| compound | space group | system | theory | remark | result |
|---|---|---|---|---|---|
| 3C-SiC | F-43m | vacancy of Si next to interstitial H, 3C polytype, charge 0, spin 3/2, about C3v symmetry, nucleus: Si with 4 C at 1.85 to 1.90 Å, 1.85 Å from the atom with the most spin, mean of 3 alike | PBEsol on HSE06 geometries | a state with opposed spins is lower; not HSE06's ground state; the isotropic part lacks core polarization | ²⁹Si Fermi contact term 8.39 MHz; anisotropic ²⁹Si hyperfine constant b (A∥ = a + 2b) 0.07 MHz |
| B-decorated Σ3(112)/[1-10] STGB in fcc-Rh | - | solute in interstitial positions, 2.83 per nm² of boundary area | PBEsol + Landauer transport | the same calculation in r2SCAN missed its lab check on pure metals' clean boundaries; may not be converged | increase in resistance-area product over the clean boundary -0.016 fΩ m²; AR 0.369 fΩ m²; average probability of electron reflection 45.9 %; G/A (Landauer) 1.243 ×10¹⁵ S/m² |
| dissociative ionization of gas-phase ZnH(CF3) by electron impact to give Zn(CF3)⁺ + H + 2e⁻ | - | - | PBE0-D3(BJ)//ωB97X-D3(BJ) | not checked against measurements | minimum energy thermochemically required for the reaction at 0 K 11.35 eV |
| the reaction CO* → C* + O* on Mo(110) precovered with 7.1 CO per nm² | - | 1.12 nm² cell | optB88-vdW//rev-vdW-DF2 | not checked against measurements; the layer rearranges into a higher form than its reference, and a lower one may exist | energy of reaction with all species adsorbed separately -1.61 eV |